DFT results

With PET-MAD-S 1.6 (machine-learned potential), we obtain for MoAlN2 (P3m1) a lowest Γ-point phonon frequency excluding acoustic modes (imaginary reported as negative) of 170.3 cm-1.
With GGA-PBEsol, we obtain for MgPb3O4 (P-43m) a lowest Γ-point phonon frequency excluding acoustic modes (imaginary reported as negative) of -134.8 cm-1.
Calculations on KGaO2 (Pna2_1) (in the unit cell of KAlO2) with r2SCAN meta-GGA yield a lowest Γ-point phonon frequency excluding acoustic modes (imaginary reported as negative) of 49.53 cm-1.
With rev-vdW-DF2, we obtain for Pd3Cd (Pm-3m) a lowest Γ-point phonon frequency excluding acoustic modes (imaginary reported as negative) of 129.3 cm-1.